Computed values

When the (11-20) surface of 4H-Ag (P63/mmc) (4.3 Å film) is calculated with SCC-DFTB (tight binding), the density of states within about 0.2 eV of the Fermi level is 0.504 states/eV per atom.
We ran DFT (LDA) on a (010)-oriented surface of zirconium titanium carbide (ZrTi₅C₆) (#12) (4.6 Å thick) and found that its density of states within about 0.2 eV of the Fermi level is 0.578 states/eV per atom.
When a (101̄0)-oriented surface of Ru-Ni compound Ru₅Ni (#155) (6.6 Å thick) is calculated with BEEF-vdW, the density of states within about 0.2 eV of the Fermi level is 1.434 states/eV per atom.
We ran DFT (LDA) on a (112̄0)-oriented surface of In₄PAs₃ (#166) (7.9 Å thick) and found that its density of states within about 0.2 eV of the Fermi level is 0.435 states/eV per atom.